Calculated properties

Calculations on CaIn2As2 (P6_3/mmc, hexagonal) with r2SCAN+rVV10 and r2SCAN yield a ν of the strongest IR band of 189 cm-1, an intensity of the strongest IR band of 1086 km/mol, an infrared intensity sum of 1763 km/mol and a highest polar longitudinal optical phonon frequency of 233 cm-1.

Calculations on ordered Ga0.25Al0.75N (Pm, monoclinic) with DFT (r2SCAN) yield an elastic constant C44 of 129 GPa, an elastic constant C55 of 114 GPa, an elastic constant C66 of 114 GPa, an elastic constant C15 of 0.0 GPa, an elastic constant C25 of -1.2 GPa and an elastic constant C35 of 0.7 GPa.